Compound & Space group & Case & Method & Remark & Result \\
\hline
2H-NbSe2 & P63/mmc & neutral Se interstitial, 24-atom cell & PBE & - & density of states within about 0.4 eV of the Fermi level 0.492 states/eV per atom \\
HfMoCN & P3m1, #156 & - & r2SCAN+SOC & - & density of states within about 0.4 eV of the Fermi level 0.369 states/eV per atom \\
InLiO & P4/mmm & under -1.5% of biaxial strain in the (001) plane (on the ordered crystal's own axes) & WC & - & density of states within about 0.4 eV of the Fermi level 0.165 states/eV per atom \\
HfWTi2O8 & Cmm2, #35 & - & RPBE & - & density of states within about 0.4 eV of the Fermi level 0.349 states/eV per atom; spin polarisation near the Fermi level 48.83 %; largest spin moment on one atom 0.763 μB \\
6H-LiBa3Ru2O9 & - & - & revPBE & not the ground state & density of states within about 0.4 eV of the Fermi level 0.734 states/eV per atom; largest spin moment on one atom 0.003 μB \\
filled skutterudite LaFe4Sb12 & - & neutral vacancy on the Fe sublattice, supercell size: 34 atoms & PBEsol & - & density of states within about 0.4 eV of the Fermi level 0.421 states/eV per atom \\
ZrTi2N3 & I4/mmm & neutral N vacancy (next to 5 Ti and 1 Zr), 30-atom cell & PBE & - & density of states within about 0.4 eV of the Fermi level 0.442 states/eV per atom \\
AlGaAs2 & P4/mmm, #123 & - & SCAN & - & density of states within about 0.4 eV of the Fermi level 0.422 states/eV per atom; energy of mixing from AlAs and GaAs in the Fm-3m structure 1.062 meV/atom \\
Sr2ZrRuO6 & I4/m, #87 & F dopant on an O site (6-fold site), 16.7% F doping & LDA & - & density of states within about 0.4 eV of the Fermi level 0.416 states/eV per atom; spin polarisation near the Fermi level -42.32 %; net spin moment of the cell 0.958 μB; largest spin moment on one atom 0.630 μB \\
Ga4AsBi3 & Amm2, #38 & - & revPBE & - & density of states within about 0.4 eV of the Fermi level 0.142 states/eV per atom \\
V3C2F & P-4m2 & Sn substituting for V (4-fold site), 16.7% Sn & SCAN & - & density of states within about 0.4 eV of the Fermi level 0.420 states/eV per atom; spin polarisation near the Fermi level 20.75 %; net spin moment of the cell 4.89 μB; largest spin moment on one atom 1.233 μB \\
WMo2VS8 & Pmm2, #25 & As dopant on a S site (next to 1 Mo and 2 W), 12.5% As doping & LDA & doubtful & density of states within about 0.4 eV of the Fermi level 0.474 states/eV per atom \\